Calculations on the band of the bend of SiH bonded to four Mo (the higher in wavenumber of 2 such; one mode per cell) at the reacting site before the step SiH2* → SiH* + H* (earlier: SiH4 dissociates at its bond to H, then the fragment gives H to the face) on Mo(110) with no preadsorbed species (1.1 nm² cell) with r2SCAN+rVV10 (remark: such values missed their lab check in r2SCAN+rVV10) yield a harmonic frequency ω of 599 1/cm and a harmonic band position after H → D exchange of 440 1/cm.

Calculations on the band of the O-H stretch of hydrogen-bonded OH bonded to La and Si (the lower in wavenumber of 2 such; one mode per cell) at the reacting site before the step La-O-H* + Hf(NMe2)4 → La-O-Hf(NMe2)3* + HNMe2 (earlier: LaCp3 binds at O-H and loses Cp as CpH, then H2O replaces the grafted group's Cp with OH, releasing CpH (twice)) on α-cristobalite SiO2(101) with 4.9 single silanols per nm² (1.6 nm² cell) with rev-vdW-DF2 (remark: such values missed their lab check in r2SCAN+rVV10; other bonds also changed, which the equation doesn't show) yield a harmonic frequency ω of 2873 1/cm.

With r2SCAN+rVV10, we obtain for a gain peak (mostly the N-H stretch of NH bonded to N and two Rh) in the infrared difference spectrum (after less before, reacting groups only, field normal to the surface, 20 cm-1 line width) of the step N2H4 → NHNH2* + H* (N2H4 dissociates at a bond to H) on bare Rh(111) (1.0 nm² cell) (remark: such values missed their lab check in r2SCAN+rVV10; the product may have lower forms) a harmonic frequency ω of 3406 1/cm.

Calculations on the band of the bend of GeH bonded to Ge and two Si (2 modes per cell) at the reacting site after the step PH3(g) → PH2* + H* (at two bonded surface atoms (bare Ge and bare Ge)) on otherwise H-terminated Si(110) (1.3 nm² cell) with DFT (PBEsol) (remark: the product may have lower forms) yield a mean harmonic wavenumber weighted by IR intensity of 547 1/cm.

With r2SCAN+rVV10, we obtain for the band of the Ru-C stretch of CH bonded to two C and Ru (mixed with the skeletal bend at CH bonded to two C and Ru; one mode per cell) at the reacting site before the step C5H5* + H* → CpH (earlier: CpH dissociates at a bond to H) on Ru(0001) with no preadsorbed species (1.0 nm² cell) (remark: such values missed their lab check in r2SCAN+rVV10) a harmonic frequency ω of 389 1/cm and a harmonic band position after H → D exchange of 377 1/cm.

Calculations on a loss peak (mostly the O-H stretch of weakly hydrogen-bonded OH bonded to three La; the higher in wavenumber of 2 such) in the infrared difference spectrum (after less before, reacting groups only, field normal to the surface, 20 cm-1 line width) of the step O-HfCl3* + H2O → O-HfCl2(OH)* + HCl (earlier: HfCl4 binds at O-H and loses Cl as HCl) on hydroxylated hexagonal La2O3(0001), with 10.0 OH per nm² (1.2 nm² cell) with r2SCAN+rVV10 (remark: such values missed their lab check in r2SCAN+rVV10; one of several forms of this termination; the product may have lower forms) yield a harmonic frequency ω of 3740 1/cm.

Calculations on a C-on-O substitution neighboring a Ti-on-In substitution (C_O–Ti_In) in bixbyite indium sesquioxide (charge +1, C1 symmetry, local vibrational mode: the highest of 2) with DFT (r2SCAN) (remark: its lab check passed, but had no case like this) yield a harmonic frequency ω of 825 1/cm and a vibrational frequency in the harmonic approximation with the defect's C labelled as ¹³C rather than ¹²C of 801 1/cm.

With rev-vdW-DF2, we obtain for the band of the antisymmetric Ru-C stretch of CH bonded to two C and Ru (the lower in wavenumber of 2 such; one mode per cell) at the reacting site after the step Ru(EtCp)2 → C14H17Ru* + H* (Ru(EtCp)2 dissociates at a C-H bond of an ethyl's CH3) on Ir(111) with no preadsorbed species (1.0 nm² cell) (remark: such values missed their lab check in r2SCAN+rVV10; the product may have lower forms) a harmonic frequency ω of 380 1/cm.

With rev-vdW-DF2, we obtain for the band of the antisymmetric Al-O stretch of OH bonded to two Al (mixed with the bend of OH bonded to two Al; one mode per cell) at the reacting site before the step O-H* + (O)2HfCl2* → (O)3HfCl* + HCl (earlier: HfCl4 binds at O-H and loses Cl as HCl, then the grafted group loses Cl as HCl to another O-H) on hydroxylated α-Al2O3(0001) with a bridging OH density of 15.3 nm⁻² (1.4 nm² cell) (remark: such values missed their lab check in r2SCAN+rVV10; less sure, as it couples to atoms that were held) a harmonic frequency ω of 606 1/cm.

With DFT (r2SCAN), we obtain for a Be-on-Ga substitution neighboring a Te-on-Sb substitution (Be_Ga–Te_Sb) in zinc-blende gallium(III) antimonide [F-43m, No. 216] (charge 0, C3v symmetry, local vibrational mode: the highest of 2, 2-fold degenerate) a harmonic frequency ω of 445 1/cm and a harmonic vibrational frequency (64-site supercell, single k-point) of 451 1/cm.

Calculations on the band of the bend of OH bonded to two Hf (the lower in wavenumber of 2 such; 2 modes per cell) at the reacting site before the step O-H* + ZrCl4 → O-ZrCl3* + HCl on hydroxylated m-HfO2(-111) with 2.3 terminal and 2.3 bridging OH groups per nm² (1.3 nm² cell) with r2SCAN+rVV10 (remark: such values missed their lab check in r2SCAN+rVV10) yield a mean harmonic wavenumber weighted by IR intensity of 937 1/cm and a harmonic band position after H → D exchange of 682 1/cm.

With DFT (r2SCAN), we obtain for a Ga-on-Hf substitution neighboring a N-on-O substitution (Ga_Hf–N_O) in hafnium zirconate (HfZrO4) [Pc, No. 7] (polar orthorhombic phase, Hf and Zr in alternate (001) planes, charge +1, at a 3-fold site of O, C1 symmetry, local vibrational mode: the only one, mainly a stretch of O-N) (remark: its lab check passed, but had no case like this) a harmonic frequency ω of 996 1/cm, a harmonic frequency ω with nitrogen-15 substituted for the defect's nitrogen-14 atom of 979 1/cm and a ¹⁸O-labelled mode wavenumber in the harmonic approximation (label replacing one ¹⁶O at 1.39 Å from the N of the defect) of 968 1/cm.

With DFT (PBEsol), we obtain for the band of the N-H stretch of weakly hydrogen-bonded NH2 bonded to Hf and Si (mixed with the antisymmetric N-H stretch of hydrogen-bonded NH2 bonded to Hf and Si; the higher in wavenumber of 2 such; one mode per cell) at the reacting site after the step N-H* + HfI4 → N-HfI3* + HI on β-Si3N4(0001) (NH2: 6.0 nm⁻², NH: 6.0 nm⁻²) (1.5 nm² cell) (remark: such values missed their lab check in r2SCAN+rVV10; the product may have lower forms) a harmonic frequency ω of 3377 1/cm.

Calculations on La on Hf's site next to N on O's site in HfSiO4 [I41/amd] (charge 0, Cs symmetry, local vibrational mode: the only one, mainly a stretch of Si-N, in a phonon gap) with HSE06 at r2SCAN's lattice (remark: its lab check passed, but had no case like this) yield a harmonic frequency ω of 814 1/cm.

Calculations on N on O's site next to Si on Y's site in cubic Y2O3 [Ia-3] (charge +4, C1 symmetry, local vibrational mode: the 3rd highest of 6) with DFT (r2SCAN) (remark: its lab check passed, but had no case like this) yield a harmonic frequency ω of 874 1/cm and a harmonic frequency with the defect's ²⁸Si replaced by ³⁰Si of 863 1/cm.

With r2SCAN+rVV10, we obtain for the band of the O-H stretch of OH bonded to Ga (one mode per cell) at the reacting site before the step O-H* + HfCl4 → O-HfCl3* + HCl on amorphous InGaZnO4 with 6.9 OH/nm² (1.2 nm² cell) (remark: such values missed their lab check in r2SCAN+rVV10; one small patch, and a learned potential made the glass) a harmonic frequency ω of 3814 1/cm, a Morse-estimated fundamental ν01 of 3628 1/cm and a harmonic band position after H → D exchange of 2776 1/cm.

With DFT (PBEsol), we obtain for the band of the antisymmetric Ga-N stretch of NH bonded to three Ga (2 modes per cell) at the reacting site after the step H2O(g) → OH* + H* (at two bonded surface atoms (bare Ga and bare N)) on clean GaN(10-10) (1.3 nm² cell) (remark: the product may have lower forms; less sure, as it couples to atoms that were held) a mean harmonic wavenumber weighted by IR intensity of 572 1/cm.